DFT results

When Sr2AgZn in P4/mmm is calculated with PBEsol (remark: doubtful), the average electron speed at the Fermi level is 4.414 10⁵ m/s.
When ZrS in P4/nmm is calculated with optB88-vdW (remark: doubtful), the average electron speed at the Fermi level is 4.642 10⁵ m/s.
When Sn2CuIn in P4/mmm (lattice fixed to that of Ag2CuIn) is calculated with r2SCAN (remark: doubtful), the average electron speed at the Fermi level is 11.81 10⁵ m/s.
When LaSbAs in P-6m2 is calculated with WC (remark: doubtful), the average electron speed at the Fermi level is 6.389 10⁵ m/s.
We ran r2SCAN on CaLa2Zn in P4/mmm (remark: doubtful) and found that its average electron speed at the Fermi level is 2.553 10⁵ m/s.
When CdSnSe2 in P4/mmm is calculated with SCAN (remark: doubtful), the average electron speed at the Fermi level is 7.355 10⁵ m/s.
When RhAuSn2 in P-3m1 is calculated with r2SCAN (remark: doubtful), the average electron speed at the Fermi level is 8.670 10⁵ m/s.
We ran r2SCAN+rVV10 on YGaAl2 in P4/mmm (remark: doubtful) and found that its average electron speed at the Fermi level is 7.194 10⁵ m/s.
When LaNiPtGa in R3m is calculated with r2SCAN (remark: doubtful), the average electron speed at the Fermi level is 4.803 10⁵ m/s.
When YZr2Al in P4/mmm is calculated with optPBE-vdW (remark: doubtful), the average electron speed at the Fermi level is 2.271 10⁵ m/s.
We ran r2SCAN on ZrAgZn in P-6m2 and found that its average electron speed at the Fermi level is 4.208 10⁵ m/s, its Drude ħω_p (rms average over x, y and z) is 4.604 eV, its Drude ħω_p (ab-plane component) is 2.888 eV, its ħω_p,c is 6.850 eV, its direction-averaged ρλ is 12.34 10⁻¹⁶ Ω m² and its (ρλ)_ab is 25.60 10⁻¹⁶ Ω m².
We ran HSE06 on TiTaMoRh in F-43m and found that its average electron speed at the Fermi level is 3.503 10⁵ m/s.